Q: What does SevenNet-l3i5 (machine-learned potential) give for YSe (F4̄3m, #216)?
A: The energy relative to the rocksalt structure is 503.4 meV/atom.